Calculated properties

Al2PAs (space group Pm) / HSEsol / theoretical band gap Eg: 1.96 eV
GeSb₂SeTe₃ (space group R3m, rhombohedral), free-standing 2D crystal, 1 layer / r2SCAN+rVV10 (remark: doubtful) / electron affinity (EA): 4.25 eV